* LuPtP in P-6m2, (0001) surface: r2SCAN work function Φ 2.50 eV
* Cu2Al3 in P-3m1, (01-11) surface: r2SCAN work function Φ 4.23 eV
* YPb3 in Pm-3m, (2 2 1) surface: r2SCAN work function Φ 3.71 eV
* D022 vanadium trialuminide in I4/mmm, (1 0 1) surface: r2SCAN work function Φ 4.37 eV
* B2 PdAl in Pm-3m, (2 1 1) surface: r2SCAN work function Φ 4.43 eV
* Th2Ru3Ir3B4 in P6/mmm, (0001) surface: r2SCAN work function Φ 4.25 eV
* ZrNbP in P63mc, (10-10) surface: r2SCAN work function Φ 4.38 eV
* YPd2Ga2 in I4/mmm, (1 1 4) surface: r2SCAN work function Φ 3.92 eV
* La2TeCl2 in R-3m, (0001) surface: r2SCAN+rVV10 work function Φ 3.52 eV
* HfPdP in Pnma, (1 0 1) surface: r2SCAN work function Φ 4.57 eV
* cubic ReO3 in Pm-3m, (111) surface: PBE work function Φ 6.04 eV [measured: ReO3 (Pm-3m): work function 6.75 eV (polycrystalline thin film)]
* MgCu2-type YNi2, (1 0 0) surface, no spin: r2SCAN work function Φ 3.29 eV
* cementite-type Pd3P, (1 1 0) surface: r2SCAN work function Φ 4.99 eV
* ZrCrSi in Pnma, (1 0 1) surface: r2SCAN work function Φ 3.60 eV
* elemental ruthenium, (10-11) surface: r2SCAN work function Φ 4.95 eV [measured: Ru (P63/mmc): work function 4.6 eV (polycrystal)]
* perovskite-type LaRh3B, (1 1 0) surface: r2SCAN work function Φ 3.32 eV
* B2 ScPt in Pm-3m, (211) surface: r2SCAN work function Φ 3.42 eV
* YAu2Ga2 in I4/mmm, (114) surface: r2SCAN work function Φ 3.98 eV
* LaMgAl in Imma, (1 0 0) surface: r2SCAN work function Φ 3.76 eV
* ZrPd2Si2 in I4/mmm, (1 0 3) surface: r2SCAN work function Φ 4.42 eV
* ScMgIn in Cmmm, (1 0 0) surface: r2SCAN work function Φ 3.98 eV
* Mn6Zn2N in I4/mmm, (1 1 2) surface: r2SCAN work function Φ 4.10 eV
* TiIr in P4/mmm, (1 0 1) surface: PBE work function Φ 4.29 eV
* HfZrP in P63mc, (10-10) surface: r2SCAN work function Φ 4.18 eV
* L12 La3In in Pm-3m, (1 1 0) surface: r2SCAN work function Φ 2.78 eV
* HfCo2Si2 in I4/mmm, (0 0 1) surface, no spin: r2SCAN work function Φ 3.70 eV
* Zr6CoTl2 in P-62m, (10-10) surface: r2SCAN work function Φ 3.96 eV
* Cu3Al in I4/mmm, (100) surface: r2SCAN work function Φ 4.53 eV
* antiperovskite Ba3SnO in Pm-3m, (1 1 0) surface: PBE work function Φ 1.63 eV
* anti-NiAs-type rhodium monoboride, (10-10) surface: r2SCAN work function Φ 4.37 eV
* CsCl-type LaZn in Pm-3m, (1 1 0) surface: r2SCAN work function Φ 2.90 eV
* PdB in P63/mmc, (11-20) surface: r2SCAN work function Φ 4.93 eV